First-principles data

When U3Co4Ge7 (space group I4/mmm) is calculated with DFT (r2SCAN), the volume is 16.8 Å³ per atom.

We ran DFT (r2SCAN) on Ti2VC2 (space group C2/m) and found that its shear elastic modulus is 133 GPa and its E is 327 GPa.

We ran DFT (r2SCAN) on Pb4SeS3 (space group R-3m) and found that its shear elastic modulus is 31 GPa and its E is 79 GPa.

When calcium dissolved at low concentration in alpha-niobium subcarbide (space group Pnma) is calculated with DFT (LDA), the enthalpy of solution of Ca substituting for Nb is 2.84 eV, the solution energy of Ca on the Nb site at saturation is 2.84 eV and the misfit volume of substitutional calcium on the niobium sublattice is 5.3 Å3.

We ran r2SCAN+rVV10 on the (103) surface of TlPb2Se3 (space group Immm) and found that its specific surface energy is 0.37 J m-2.

We ran DFT (r2SCAN) on the orthorhombic Ni5Fe7 (201) surface (space group Cmmm) and found that its work function is 4.93 eV.

When tetragonal lead monoxide (space group P4/nmm) is calculated with DFT (r2SCAN), the heat of formation is -1.25 eV/atom. When PbO (P4/nmm) is measured, the formation enthalpy is -219 kJ/mol, or -1.13 eV/atom (α, tetragonal).

We ran DFT (r2SCAN) on the hexagonal Sn2GaFe3 (10-11) surface (space group P6/mmm) and found that its specific surface energy is 1.34 J m-2.

When orthorhombic GaSeCl (space group Pnnm) is calculated with r2SCAN+rVV10, the heat of formation is -1.04 eV/atom.

We ran DFT (r2SCAN) on rhombohedral Sr6BiFeB6O18 (space group R-3) (remark: the magnetic order is undecided) and found that its largest atomic magnetic moment is 3.98 μB, its saturation magnetization is 0.15 T and its ferromagnetic stabilization energy relative to the lowest competing magnetic order is 0.0 meV per magnetic atom.

When orthorhombic YLuO3 (space group Pnma) is calculated with r2SCAN+rVV10, the heat of formation is -3.85 eV/atom.

We ran r2SCAN+rVV10 on tetragonal Ge3Si (space group P-4m2) and found that its elongation of the equilibrium crystal shape is 1, its flatness of the equilibrium crystal shape is 1.02, its weighted surface energy of the Wulff shape is 1.35 J m-2, its energy of formation for a particle 5 nanometres in size is 0.236 eV/atom, its Wadell sphericity of the Wulff polyhedron is 0.97 and its contribution of {001} to the surface area of the equilibrium crystal shape (ECS) is 0.0 %.

When rhombohedral BiLa3O6 (space group R-3) is calculated with DFT (r2SCAN), the heat of formation is -3.05 eV/atom.

When elpasolite cesium lithium lanthanum chloride (space group Fm-3m) is calculated with r2SCAN+rVV10, from the elastic constants, the polycrystalline longitudinal sound velocity is 3.44 km/s, the polycrystalline shear wave velocity vs is 1.89 km/s and the elastic Debye temperature is 202 K.

When monoclinic lanthanum orthophosphate is calculated with hybrid DFT (HSE06), the net magnetic moment μ is 0.00 Bohr magnetons per atom.

When rhombohedral IrRh3Bi4S4 (space group R3) is calculated with DFT (r2SCAN), the shear elastic modulus is 71 GPa and the E is 178 GPa.

When inverse Heusler CoFe2Si (space group F-43m) is calculated with DFT-PBEsol, the computed Eg is 0.00 eV.

When tetragonal GaPd4La2Ge3 (space group P4mm) is calculated with DFT (r2SCAN), the K0 is 110 GPa.

When orthorhombic ZnIrZr (space group Cmcm) (compare: mixture) is calculated with DFT-PBEsol, the volume calculated with the PBEsol functional is 16.68 Å³ per atom and the formation energy calculated with the PBEsol functional is -0.716 eV/atom.

We ran the study of doping limits (r2SCAN+rVV10, against HSE06's band edges) on InSbSe (space group C2/m) and found that its VBM-referenced Fermi energy at the hole-doping limit is -0.05 eV.

We ran DFT (r2SCAN) on the cubic RhTa3 (100) surface (space group Pm-3n) and found that its specific surface energy is 3.02 J m-2.

We ran hybrid DFT (HSE06) on LiNdO2 (space group P21/c) (remark: 4f moments left out) and found that its net magnetic moment μ is 0.00 Bohr magnetons per atom.

We ran DFT (r2SCAN) on orthorhombic Zr4Sr23RaO32 (space group Cmmm) and found that its heat of formation is -3.14 eV/atom.

When orthorhombic rubidium barium orthophosphate (space group Pnma) is calculated with r2SCAN+rVV10, the K0 is 65 GPa.

When the hexagonal Bi3Pt2 (0001) surface (space group P63/mmc) is calculated with RPBE, the ΔE_OH* (RPBE) is 0.63 eV, the ΔE_OOH* (RPBE) is 3.91 eV and the ΔE_OH* − ΔE_OOH* calculated with RPBE is -3.277 eV.

We ran DFT (r2SCAN) on the (110) surface of Os3PtAl4 (space group P4/mmm) and found that its work function is 5.00 eV.

We ran DFT (r2SCAN) on hexagonal Sn5TiU3 (space group P63/mcm) (remark: the magnetic order is undecided) and found that its net magnetic moment μ is 0.23 Bohr magnetons per atom.

We ran DFT (r2SCAN) on orthorhombic SrB4Se7 (space group Pmn21) and found that its shear elastic modulus is 41 GPa and its E is 98 GPa.

When As on Se's site in CdZn2Se3 (space group Cc) is calculated with the study of a defect (r2SCAN+rVV10, along one configuration coordinate), the HR factor of the defect is 13.8 and the acceptor emission bandwidth at RT is 0.30 eV.

When orthorhombic magnesium silicon nitride (space group Pna21) is calculated with hybrid DFT (HSE06), the computed Eg is 5.53 eV. Experimentally, it has a band gap of 5.6 eV (X-ray emission and absorption).

When Mn3Nb6O11 (space group P-3m1) is calculated with DFT (r2SCAN) (remark: the magnetic order is undecided), the net magnetic moment μ is 0.25 Bohr magnetons per atom.

We ran DFT (r2SCAN) on the (0001) surface of BaMg6Zn4 (space group P-6m2) and found that its specific surface energy is 0.86 J m-2.